[HSE06] Y2Cu6Al (space group P-3m1), Sc substituting for Y, 1 in 6: mean density of states in a window of roughly ±0.4 eV centred on E_F = 0.385 states/eV per atom
[r2SCAN] Ba3Ni2O6 (space group No. 139), Cd atom occupying a Ni lattice site (CdNi), 1 in 8: mean density of states in a window of roughly ±0.4 eV centred on E_F = 0.397 states/eV per atom, spin polarisation in the vicinity of the Fermi level = 19.36 %, M_tot per cell = 10.01 Bohr magnetons, maximum local spin moment = 1.712 Bohr magnetons
[optPBE-vdW] Cs2ReFBr5 (space group No. 107), (100) surface, 14.9 Å film (remark: not the ground state): net spin moment = 0.3 Bohr magnetons per atom
[rev-vdW-DF2] Hf2Ta2C3 (space group No. 12): mean density of states in a window of roughly ±0.2 eV centred on E_F = 0.284 states/eV per atom
[r2SCAN] Cu2HfS2Se (space group No. 2), Br atom occupying a Se lattice site (BrSe), 1 in 4: theoretical max. energy gap near E_F = 1.125 eV, theoretical HOMO-LUMO gap = 0.000 eV
[PBEsol] Al3GaBP5 (space group No. 8): volume per atom = 18 Å3/atom
[WC] ordered V2Hf0.5Ti0.5O5 (space group No. 38), neutral O vacancy (Vac_{O}) (next to 2 Ti and 2 V), 48-atom cell, from the pure elements (remark: doubtful: it includes the strain energy of another functional's geometry): ΔE_f = 5.6 eV
[optPBE-vdW] CaMgAuAl (space group C2/m), (001) surface, 15.1 Å film: mean density of states in a window of roughly ±0.2 eV centred on E_F = 0.485 states/eV per atom
[rev-vdW-DF2] BaMgAl2Si (space group No. 44), (100) surface, 9.0 Å film: WF = 3.3 eV
[r2SCAN] hafnium lead carbide MAX phase, (11-20) surface, 8.3 Å film: mean density of states in a window of roughly ±0.2 eV centred on E_F = 0.435 states/eV per atom
[rev-vdW-DF2] TiCu2Al4 (space group No. 160), (11-20) surface, 5.6 Å film: WF = 4.0 eV
[PBEsol+SOC] CoTeBr (space group No. 59), sheet, 1 layer: mean density of states in a window of roughly ±0.2 eV centred on E_F = 0.509 states/eV per atom, maximum local spin moment = 0.000 Bohr magnetons